Calculated properties

orthorhombic antimony selenide, W$_{\mathrm{Sb}}$, on the 4c site with 5 Se neighbours at a mean 2.84 Å / r2SCAN+rVV10 (remark: this charge state isn't settled) / nearest-neighbor W-Se distance (charge state +3): 2.28 Å / off-centre displacement of the W atom at charge +3: 0.72 Å / nearest-neighbor W-Se distance (charge state +2): 2.28 Å / off-centre displacement of the W atom at charge +2: 0.78 Å / nearest-neighbor W-Se distance (charge state 0): 2.46 Å / off-centre displacement of the W atom at charge 0: 0.32 Å